Simulation summary

According to RPBE ΔSCF on r2SCAN+rVV10 geometries, a surface Mo atom (bonded to H, O and 10 Mo; 1.2 Å below the adsorbate-free surface's top heavy atom; one of 2 alike) beside reacted SiHMe3 (split into C3H9Si (on O) and H (on Mo)) on O(2×1)/Mo(110) with threefold-hollow adsorption at θ_O = 0.5 (adsorption density 0.89 nm⁻²) (remark: its lab check passed, but had no case like this; other products may be lower) has a core-level Mo 3d5/2 binding energy (from the Fermi level, calibrated to one measured line) of 227.82 eV and a core-level Mo 3d5/2 binding-energy shift (relative to the substrate's own line) of -0.08 eV.